{"compound": "Li3Y2PuTe6", "space_group": "C2/m", "method": "r2SCAN+rVV10 shifted to the HSE06 gap", "refractive index at long wavelengths": 2.68, "electronic permittivity": 7.20, "refractive index at 589 nm": 3.01, "birefringence at long wavelengths": 0.142, "birefringence at 589 nm": 0.251, "onset of direct absorption at 1 per μm [eV]": 2.00}
{"compound": "TlErF4", "space_group": "Cmcm", "method": "r2SCAN shifted to the HSE06 gap", "refractive index at long wavelengths": 1.59, "electronic permittivity": 2.52, "refractive index at 589 nm": 1.61, "birefringence at long wavelengths": 0.019, "birefringence at 589 nm": 0.021, "Abbe number": 42}
{"compound": "SrAc2H8", "space_group": "#71", "method": "r2SCAN shifted to the HSE06 gap", "refractive index at long wavelengths": 2.23, "electronic permittivity": 4.96, "refractive index at 589 nm": 2.35, "birefringence at long wavelengths": 0.036, "birefringence at 589 nm": 0.041, "onset of direct absorption at 1 per μm [eV]": 3.54}
{"compound": "C10H12O2S4W", "space_group": "#2", "method": "r2SCAN+rVV10 shifted to the HSE06 gap", "refractive index at long wavelengths": 2.19, "electronic permittivity": 4.78, "refractive index at 589 nm": 2.62, "birefringence at long wavelengths": 0.426, "birefringence at 589 nm": 0.659, "onset of direct absorption at 1 per μm [eV]": 1.87}
{"compound": "KAgY2Br8", "space_group": "#10", "method": "r2SCAN+rVV10 shifted to the HSE06 gap", "refractive index at long wavelengths": 1.86, "electronic permittivity": 3.45, "refractive index at 589 nm": 1.90, "birefringence at long wavelengths": 0.091, "birefringence at 589 nm": 0.105, "Abbe number": 26}
{"compound": "CuMnF6", "space_group": "#148", "method": "r2SCAN+U shifted to the HSE06 gap", "refractive index at long wavelengths": 1.81, "electronic permittivity": 3.26, "refractive index at 589 nm": 1.89, "birefringence at long wavelengths": 0.180, "birefringence at 589 nm": 0.256, "Abbe number": 10}
{"compound": "FrZnVF6", "space_group": "Imma", "method": "r2SCAN+U shifted to the HSE06 gap", "refractive index at long wavelengths": 1.53, "electronic permittivity": 2.35, "refractive index at 589 nm": 1.54, "birefringence at long wavelengths": 0.027, "birefringence at 589 nm": 0.029, "Abbe number": 73}
{"compound": "Li4IBr2Cl", "space_group": "#31", "method": "r2SCAN+rVV10 shifted to the HSE06 gap", "refractive index at long wavelengths": 1.70, "electronic permittivity": 2.91, "refractive index at 589 nm": 1.73, "birefringence at long wavelengths": 0.009, "birefringence at 589 nm": 0.010, "Abbe number": 37}
{"compound": "KH2S4", "space_group": "#1", "method": "r2SCAN+rVV10 shifted to the HSE06 gap", "refractive index at long wavelengths": 2.11, "electronic permittivity": 4.45, "refractive index at 589 nm": 2.29, "birefringence at long wavelengths": 0.334, "birefringence at 589 nm": 0.465, "onset of direct absorption at 1 per μm [eV]": 2.74}
{"compound": "BaAgCrTe3", "space_group": "#11", "method": "r2SCAN+rVV10 shifted to the HSE06 gap", "refractive index at long wavelengths": 3.33, "electronic permittivity": 11.1, "refractive index at 589 nm": 3.35, "birefringence at long wavelengths": 0.308, "birefringence at 589 nm": 0.597, "onset of direct absorption at 1 per μm [eV]": 0.95}
{"compound": "Bi6Ti3TeO18", "space_group": "#1", "method": "r2SCAN shifted to the HSE06 gap", "refractive index at long wavelengths": 2.33, "electronic permittivity": 5.45, "refractive index at 589 nm": 2.42, "birefringence at long wavelengths": 0.039, "birefringence at 589 nm": 0.047, "Abbe number": 22}
{"compound": "C28H18N6", "space_group": "#2", "method": "r2SCAN+rVV10 shifted to the HSE06 gap", "refractive index at long wavelengths": 2.60, "electronic permittivity": 6.74, "birefringence at long wavelengths": 1.023, "birefringence at 589 nm": 1.120, "onset of direct absorption at 1 per μm [eV]": 0.59, "calculated onset above band gap [eV]": 0.01}
{"compound": "SnGeSe3", "space_group": "#14", "method": "r2SCAN+rVV10 shifted to the HSE06 gap", "refractive index at long wavelengths": 3.03, "electronic permittivity": 9.16, "refractive index at 589 nm": 3.69, "birefringence at long wavelengths": 0.102, "birefringence at 589 nm": 0.213, "onset of direct absorption at 1 per μm [eV]": 1.81}
{"compound": "Na2LaYO4", "space_group": "#10", "method": "r2SCAN shifted to the HSE06 gap", "refractive index at long wavelengths": 1.83, "electronic permittivity": 3.36, "refractive index at 589 nm": 1.86, "birefringence at long wavelengths": 0.103, "birefringence at 589 nm": 0.111, "Abbe number": 39}
{"compound": "Tl4HgCl4", "space_group": "#87", "method": "r2SCAN+rVV10 shifted to the HSE06 gap", "refractive index at long wavelengths": 2.20, "electronic permittivity": 4.82, "refractive index at 589 nm": 2.37, "birefringence at long wavelengths": 0.187, "birefringence at 589 nm": 0.280, "onset of direct absorption at 1 per μm [eV]": 2.74}
{"compound": "KTeO2F", "space_group": "#14", "method": "r2SCAN shifted to the HSE06 gap", "refractive index at long wavelengths": 1.75, "electronic permittivity": 3.05, "refractive index at 589 nm": 1.78, "birefringence at long wavelengths": 0.088, "birefringence at 589 nm": 0.098, "Abbe number": 30}
{"compound": "MnAmTeO6", "space_group": "#15", "method": "r2SCAN+U shifted to the HSE06 gap", "refractive index at long wavelengths": 2.13, "electronic permittivity": 4.53, "refractive index at 589 nm": 2.34, "birefringence at long wavelengths": 0.141, "birefringence at 589 nm": 0.194, "onset of direct absorption at 1 per μm [eV]": 2.52}
{"compound": "Na2GaVF8", "space_group": "#65", "method": "r2SCAN+U shifted to the HSE06 gap", "refractive index at long wavelengths": 1.43, "electronic permittivity": 2.04, "refractive index at 589 nm": 1.44, "birefringence at long wavelengths": 0.062, "birefringence at 589 nm": 0.066, "Abbe number": 78}
{"compound": "Pb3O2(SO4)", "space_group": "P21/m", "method": "r2SCAN+rVV10 shifted to the HSE06 gap", "refractive index at long wavelengths": 2.10, "electronic permittivity": 4.40, "refractive index at 589 nm": 2.17, "birefringence at long wavelengths": 0.094, "birefringence at 589 nm": 0.110, "Abbe number": 22}
{"compound": "AuF4", "space_group": "#43", "method": "r2SCAN shifted to the HSE06 gap", "refractive index at long wavelengths": 2.16, "electronic permittivity": 4.67, "refractive index at 589 nm": 3.19, "birefringence at long wavelengths": 0.220, "birefringence at 589 nm": 0.932, "onset of direct absorption at 1 per μm [eV]": 2.09}
{"compound": "NaInI2", "space_group": "#160", "method": "r2SCAN+rVV10 shifted to the HSE06 gap", "refractive index at long wavelengths": 2.23, "electronic permittivity": 4.99, "refractive index at 589 nm": 2.40, "birefringence at long wavelengths": 0.122, "birefringence at 589 nm": 0.146, "Abbe number": 9.2}
{"compound": "MgMn2Se3", "space_group": "#71", "method": "r2SCAN shifted to the HSE06 gap", "refractive index at long wavelengths": 2.69, "electronic permittivity": 7.25, "refractive index at 589 nm": 2.90, "birefringence at long wavelengths": 0.038, "birefringence at 589 nm": 0.064, "onset of direct absorption at 1 per μm [eV]": 2.88}
{"compound": "C10H18O6", "space_group": "P21/c", "method": "r2SCAN+rVV10 shifted to the HSE06 gap", "refractive index at long wavelengths": 1.61, "electronic permittivity": 2.59, "refractive index at 589 nm": 1.62, "birefringence at long wavelengths": 0.023, "birefringence at 589 nm": 0.024, "Abbe number": 78}
{"compound": "Mn3TiSb2(PO4)6", "space_group": "P1", "method": "r2SCAN+U shifted to the HSE06 gap", "refractive index at long wavelengths": 1.87, "electronic permittivity": 3.50, "refractive index at 589 nm": 2.12, "birefringence at long wavelengths": 0.120, "birefringence at 589 nm": 0.556, "onset of direct absorption at 1 per μm [eV]": 2.26}
{"compound": "Zr3TiSe8", "space_group": "#166", "method": "r2SCAN+rVV10 shifted to the HSE06 gap", "refractive index at long wavelengths": 3.43, "electronic permittivity": 11.8, "refractive index at 589 nm": 5.01, "birefringence at long wavelengths": 0.825, "birefringence at 589 nm": 1.909, "onset of direct absorption at 1 per μm [eV]": 1.05}
{"compound": "Na2Tl2PdO6", "space_group": "#12", "method": "r2SCAN shifted to the HSE06 gap", "refractive index at long wavelengths": 2.27, "electronic permittivity": 5.17, "refractive index at 589 nm": 2.42, "birefringence at long wavelengths": 0.320, "birefringence at 589 nm": 0.393, "Abbe number": 11}
{"compound": "C3H3N5O4", "space_group": "P21/c", "method": "r2SCAN+rVV10 shifted to the HSE06 gap", "refractive index at long wavelengths": 1.75, "electronic permittivity": 3.05, "refractive index at 589 nm": 1.79, "birefringence at long wavelengths": 0.255, "birefringence at 589 nm": 0.285, "Abbe number": 24}
{"compound": "C10H12Cl2CuN4O2", "space_group": "P-1", "method": "r2SCAN+rVV10 shifted to the HSE06 gap", "refractive index at long wavelengths": 1.77, "electronic permittivity": 3.13, "refractive index at 589 nm": 1.81, "birefringence at long wavelengths": 0.277, "birefringence at 589 nm": 0.299, "Abbe number": 26}
{"compound": "Rb3Pb2I2Br5", "space_group": "I4/mmm", "method": "r2SCAN shifted to the HSE06 gap with spin–orbit coupling", "refractive index at long wavelengths": 2.08, "electronic permittivity": 4.34, "refractive index at 589 nm": 2.26, "birefringence at long wavelengths": 0.018, "birefringence at 589 nm": 0.053, "onset of direct absorption at 1 per μm [eV]": 1.55}
{"compound": "Bi6CoO8(SO4)2", "space_group": "#5", "method": "r2SCAN+U shifted to the HSE06 gap", "refractive index at long wavelengths": 2.07, "electronic permittivity": 4.30, "refractive index at 589 nm": 2.13, "birefringence at long wavelengths": 0.099, "birefringence at 589 nm": 0.110, "Abbe number": 27}
{"compound": "C8H19AlCl2N2", "space_group": "P21", "method": "r2SCAN+rVV10 shifted to the HSE06 gap", "refractive index at long wavelengths": 1.60, "electronic permittivity": 2.55, "refractive index at 589 nm": 1.61, "birefringence at long wavelengths": 0.013, "birefringence at 589 nm": 0.015, "Abbe number": 59}
{"compound": "Ca5Ge3O11", "space_group": "#2", "method": "r2SCAN shifted to the HSE06 gap", "refractive index at long wavelengths": 1.75, "electronic permittivity": 3.05, "refractive index at 589 nm": 1.77, "birefringence at long wavelengths": 0.023, "birefringence at 589 nm": 0.024, "Abbe number": 49}